Computed values

| Compound | System | Functional | Remark | Bader charge of reacting O (TS) [e] | Bader charge of reacting H (TS) [e] | Bader charge of reacting Fe (TS) [e] |
|---|---|---|---|---|---|---|
| hydroxylated (0001) surface of α-Al2O3 with a bridging OH density of 15.3 nm⁻² | reaction O-H* + Fe(iPr-amd)2 → O-Fe(iPr-amd)* + HiPr-amd (first ligand exchange; iPr-amd = N,N'-diisopropylacetamidinato), periodic surface cell, 1.37 nm² | r2SCAN+rVV10 | crowded by its periodic images | -1.52 | 0.56 | 1.36 |